An isolated sheet of hexagonal TaSSe (No. 186) (1-layer-thick film) was studied in PBE+D3(BJ), where its energy of cleavage equals 0.54 J/m².